When interstitial He in D03 Ta3W is calculated with r²SCAN, the binding energy for single-He insertion is -3.89 eV, the relaxation volume of one He interstitial is 5.6 Å^3 and the M_tot(host cell + one He atom) − M_tot(host cell) is 0.00 μB.
When interstitial He in hexagonal Ti2CBi [P6_3/mmc, no. 194] is calculated with r²SCAN, the binding energy for single-He insertion is -3.14 eV, the relaxation volume of one He interstitial is 11.6 Å^3 and the M_tot(host cell + one He atom) − M_tot(host cell) is 0.54 μB.
When interstitial He in orthorhombic HfZr2N [Cmc2_1, no. 36] is calculated with r²SCAN, the binding energy for single-He insertion is -2.40 eV, the relaxation volume of one He interstitial is 5.5 Å^3 and the M_tot(host cell + one He atom) − M_tot(host cell) is 0.00 μB.
When interstitial He in monoclinic NiPtSi2 [P2_1/m, no. 11] is calculated with r²SCAN, the binding energy for single-He insertion is -3.11 eV, the relaxation volume of one He interstitial is 6.4 Å^3 and the M_tot(host cell + one He atom) − M_tot(host cell) is 0.00 μB.
We ran r²SCAN on interstitial He in orthorhombic Ti4GeN2 [Cmcm, no. 63] and found that its binding energy for single-He insertion is -3.62 eV, its relaxation volume of one He interstitial is 3.9 Å^3 and its M_tot(host cell + one He atom) − M_tot(host cell) is 0.00 μB.
When interstitial He in orthorhombic V3GaC [Cmcm, no. 63] is calculated with r²SCAN, the binding energy for single-He insertion is -3.60 eV, the relaxation volume of one He interstitial is 4.2 Å^3 and the M_tot(host cell + one He atom) − M_tot(host cell) is 0.00 μB.
When interstitial He in Hf2AuN [P63/mmc] is calculated with r²SCAN, the binding energy for single-He insertion is -2.78 eV, the relaxation volume of one He interstitial is 5.4 Å^3 and the M_tot(host cell + one He atom) − M_tot(host cell) is 0.00 μB.
We ran r²SCAN on interstitial He in TiP-type HfAs (remark: in a cell of 24 atoms) and found that its binding energy for single-He insertion is -2.31 eV and its relaxation volume of one He interstitial is 6.1 Å^3.
When interstitial He in Cu7Ag [Fm-3m] is calculated with r²SCAN, the binding energy for single-He insertion is -3.39 eV, the relaxation volume of one He interstitial is 11.5 Å^3 and the M_tot(host cell + one He atom) − M_tot(host cell) is 0.00 μB.
We ran r²SCAN on interstitial He in monoclinic ZnRuO4 [P2/c, no. 13] and found that its binding energy for single-He insertion is -1.31 eV, its relaxation volume of one He interstitial is 3.9 Å^3 and its M_tot(host cell + one He atom) − M_tot(host cell) is 0.00 μB.
When interstitial He in monoclinic Zr8C4O3 [C2/m, no. 12] is calculated with r²SCAN, the binding energy for single-He insertion is -2.75 eV, the relaxation volume of one He interstitial is 4.6 Å^3 and the M_tot(host cell + one He atom) − M_tot(host cell) is 0.00 μB.
We ran r²SCAN on interstitial He in tetragonal NbNi9Sn2 [P4/mmm, no. 123] and found that its binding energy for single-He insertion is -4.16 eV, its relaxation volume of one He interstitial is 10.3 Å^3 and its M_tot(host cell + one He atom) − M_tot(host cell) is 0.00 μB.